AuAlS₂ (gold aluminum sulfide) (#84); DFT-r2SCAN; heat of formation -0.80 eV/atom
PbZn3S4 (R3m); DFT-PBEsol; heat of formation -0.64 eV/atom
WOBr₂I₂ (#1); DFT (LDA) (remark: doubtful: it includes the strain energy of another functional's geometry); heat of formation -1.24 eV/atom
MgHg₄S₅ (magnesium mercury sulfide) (#156); DFT-HSE06 (remark: doubtful: it includes the strain energy of another functional's geometry); heat of formation -0.48 eV/atom
AlAg₂Cu₅ intermetallic (#12); PET-OMat-S (machine-learned potential); heat of formation 0.00 eV/atom
Cd₃ZnS₃Se (#38); DFT (LDA) (remark: doubtful: it includes the strain energy of another functional's geometry); heat of formation -0.66 eV/atom
Al₄ZrGeSe₁₀ (#38); DFT (LDA) (remark: doubtful: it includes the strain energy of another functional's geometry); heat of formation -0.68 eV/atom
Ti₃Cu₂Ga₃ intermetallic (#189); DFT-HSE06 (remark: doubtful: it includes the strain energy of another functional's geometry); heat of formation -0.29 eV/atom
Pd4Au5 (I4/mmm); SevenNet-0 (machine-learned potential); heat of formation -0.09 eV/atom
Hf₂ZrMoSe₈ (hafnium zirconium molybdenum selenide) (#12); BEEF-vdW (remark: doubtful: it includes the strain energy of another functional's geometry); heat of formation -1.02 eV/atom
Sc₃IrRhPb intermetallic (#139), I4/mmm ordered phase, 100% dissimilar pairs; PET-OMat-S (machine-learned potential); heat of formation -0.80 eV/atom
NpAu2Sn2 (I4/mmm); DFT-r2SCAN (remark: not the ground state); heat of formation -0.33 eV/atom